Calculated properties

Crystal; Space group; Case; Method; Remark; Energy relative to the FM-initialized state [meV per Mn atom]
MnZnO2; P3m1; spins alternating (0001) planes; DFT-PBE; doubtful: it includes the strain energy of another functional's geometry; 1.24
BaMn2As2; No. 139; spin polarisation off; AM05; doubtful: it includes the strain energy of another functional's geometry; 220.3
SrMn2As2; P-3m1; no spin; WC; doubtful: it includes the strain energy of another functional's geometry; 259.7
LaMnSi; No. 129; spin polarisation off; DFT (LDA); doubtful: it includes the strain energy of another functional's geometry; -54.26
K6MnSe4; No. 186; AFM stacking of FM (0001) layers; DFT (LDA); doubtful: it includes the strain energy of another functional's geometry; -4.72
ordered MnGa0.6Al0.4; No. 12; AFM stacking of FM (010) layers; DFT-PBEsol; doubtful: it includes the strain energy of another functional's geometry; 113.8
NbMn2Al; No. 225; spin polarisation off; DFT (LDA); doubtful: it includes the strain energy of another functional's geometry; 50.58
Mn2PCl; No. 156; AFM stacking of FM (11-20) layers; PW91; doubtful: it includes the strain energy of another functional's geometry; 33.71
ordered MnGa0.5Al0.5; No. 47; AFM stacking of FM (010) layers; DFT-r2SCAN; doubtful: it includes the strain energy of another functional's geometry; -46.42
MnSe2; Pa-3; no spin; DFT-PBE; -; 284.4
Y2Mn2O7; No. 227; AFM stacking of FM (001) layers; PBE+U; doubtful: it includes the strain energy of another functional's geometry; 27.36
MnCdTe2; No. 160; spin polarisation off; DFT-PBE; -; 1809
Mn2AgAl; No. 123; spin polarisation off; DFT (LDA); doubtful; 310.6
Sr2Mn2O5; Pbam; spins alternating (100) planes; DFT-r2SCAN; doubtful: it includes the strain energy of another functional's geometry; 27.18
CdMnSSe; No. 156; spin polarisation off; PW91+U; doubtful: it includes the strain energy of another functional's geometry; 4395
MnPd2Sb; No. 123; spin polarisation off; AM05; doubtful: it includes the strain energy of another functional's geometry; 929.4
K3NaMnCl6; No. 167; AFM stacking of FM (0001) layers; DFT-r2SCAN; doubtful: it includes the strain energy of another functional's geometry; -0.21
BiMn2SbO6; R3; no spin; DFT-PBE; doubtful: it includes the strain energy of another functional's geometry; 1290
Mn2GaAlSn2; P4mm; spins alternating (110) planes; LAK; doubtful: it includes the strain energy of another functional's geometry; 67.11
LaMn3Si2; P6/mmm; no spin; DFT-PBE; doubtful: it includes the strain energy of another functional's geometry; 262.5
SrMnO3; No. 194; spin polarisation off; DFT-PBE; doubtful; 727.0
YMn2GeC; No. 63; spin polarisation off; DFT-r2SCAN; doubtful: it includes the strain energy of another functional's geometry; 387.4